Calculated properties

## cobalt disilicide [Fm3̄m], Fe solute, chemical potentials bounded by the elemental phases or spontaneous vacancy formation, competing compounds not considered
RPBE on r2SCAN geometries results
remark: the same calculation in r2SCAN missed its lab check; this route is in doubt
Co-rich equilibrium activation enthalpy of diffusion via V_Co, with its most stable site as the zero of energy: 5.31 eV
equilibrium activation energy for diffusion by the Co vacancy mechanism, relative to its most stable site (Si-rich limit): 2.83 eV